Crystal, Symmetry, Method, Result
BiO₃Ru, Pm3̄m, DFT-r2SCAN, mean density of states in a window of roughly ±0.2 eV centred on EF 0.570 states/eV per atom; spin polarisation of the electronic states near the Fermi level -74.75 %; highest spin moment of any atom 0.886 μB
MgOs₂ScY₄, R3̄m, DFT-PBE, mean density of states in a window of roughly ±0.2 eV centred on EF 0.828 states/eV per atom